First-principles data

When P-3m1 NiTe2(0001) on P-4m2 AlGaAs2(112) [zincblende (110)] is calculated with r2SCAN+rVV10 with HSE06 band edges (remark: this method failed a lab check: a barrier's change between two metals on one substrate), the electron injection barrier is 0.93 eV and the hole injection barrier is 0.82 eV.

We ran r2SCAN on Pt/GaN junction, Pt(311) on GaN(10-10), with Sb_N at the interface (2.02×10¹⁴ per cm²) (remark: a nearly equal site gives another shift; a lone dopant may differ; an idealized interface; this method failed its lab check on Si and Ge) and found that its segregation energy from bulk GaN is -6.40 eV and its ΔSBH for electrons (doped − undoped) is -0.90 eV.

We ran r2SCAN+rVV10 on the orthorhombic GeS (001)/hexagonal SrIn₂P₂ (0001) interface and found that its separation work is 0.93 J/m2, its shortest interfacial contact distance is 2.53 Å and its interface dipole is -0.08 eV.

When the TiN (001)–SrVO₃ (110) interface is calculated with r2SCAN+rVV10 (remark: this method failed its lab check), the ideal work of separation (W_sep) is 1.32 J/m2, the effective work of adhesion min(W_sep, 2γ_metal) is 1.32 J/m2 and the contact angle θ is 105 deg.

When the tetragonal BiOBr (001)/tetragonal BaSrTi₂O₆ (110) [perovskite (100)] interface is calculated with r2SCAN+rVV10, the separation work is 0.47 J/m2, the shortest interfacial contact distance is 2.89 Å and the interface dipole is -0.75 eV.

When the tetragonal Ti₄O₅ (101)/TiO₂ (101) [I4₁/amd] interface is calculated with r2SCAN+rVV10 (remark: this method failed a lab check: work of separation), the separation work is 2.63 J/m2.

When Sb substituting for N at the AlN/GaN(0001) heterointerface (2.85×10¹⁴ per cm²) is calculated with HSE06, the dopant energy on the N sublattice deep inside GaN, relative to the primary interface site is 0.00 eV, the relative energy for N-site substitution in the fourth GaN atomic layer (main interface site = 0) is 0.00 eV, the substitutional impurity energy on the nitrogen site in the second atomic plane of GaN, referenced to the principal interface site is 0.00 eV and the dopant energy on the N sublattice deep inside AlN, relative to the primary interface site is 1.85 eV.

When cubic CoAl₂O₄ (110) covered by α-Pt₂Si (112) is calculated with r2SCAN+rVV10 with HSE06 band edges (remark: this method failed a lab check: a barrier's change between two metals on one substrate), the electron injection barrier is 2.32 eV and the hole injection barrier is 2.77 eV.

When cubic BaS (100) with a scheelite-type CaZnF₄ (001) overlayer is calculated with r2SCAN+rVV10 with HSE06 band edges, the VBM of CaZnF₄ relative to BaS is -5.07 eV and the CBM of CaZnF₄ relative to BaS is -0.32 eV.

When the hexagonal Cr₂AlC (0001)/tetragonal InGaP₂ (100) [zincblende (110)] interface is calculated with r2SCAN+rVV10, the shortest interfacial contact distance is 2.21 Å and the interface dipole is 0.02 eV.

We ran r2SCAN+rVV10 on Fd-3m TiW(110) [bcc (110)] on R-3c LaAlO3(10-14) and found that its shortest interfacial contact distance is 2.01 Å and its interface dipole is 1.47 eV.

We ran r2SCAN+rVV10 on the rhombohedral LiTaO₃ (11-20)/fcc Rh (110) interface (remark: this method missed its lab check) and found that its film ε∞,zz (z along the surface normal) is 4.68.

When tetragonal SrTiN₂ (001) covered by orthorhombic CaAg (001) is calculated with r2SCAN+rVV10 with HSE06 band edges (remark: this method failed a lab check: a barrier's change between two metals on one substrate), the electron injection barrier is 0.14 eV and the hole injection barrier is 1.77 eV.

When B in place of Ge at the interface of PdGe(001) on Ge(111) (1.2×10¹⁴ per cm²) is calculated with r2SCAN (remark: an idealized interface; this method failed its lab check), the segregation energy from bulk Ge is -0.40 eV, the segregation energy from bulk PdGe is -0.95 eV and the transfer energy from bulk Ge to bulk PdGe is 0.55 eV.

When the tetragonal Ba₂HfS₄ (001)/hexagonal K₃As (0001) interface is calculated with r2SCAN+rVV10, the separation work is 0.41 J/m2, the shortest interfacial contact distance is 2.94 Å and the interface dipole is 0.80 eV.

When the orthorhombic Ca₂Si (001)/monoclinic Ta₂O₅ (100) interface is calculated with r2SCAN+rVV10, the separation work is 1.37 J/m2, the shortest interfacial contact distance is 2.20 Å and the interface dipole is -2.02 eV.